r2SCAN+rVV10 run on O vacancy near the SiO2/Si0.5Ge0.5(001) interface, with Si0.5Ge0.5 strained to Si, 0.9 Å into the Si0.5Ge0.5 from interface 1, total charge 0, reaction: Si-Si + HF → Si-F + H-Si (remark: one path at one site in one model; the reactants have a lower arrangement; not checked against measurements) finished: energy of the initial state with respect to the neutral site plus free HF = -0.18 eV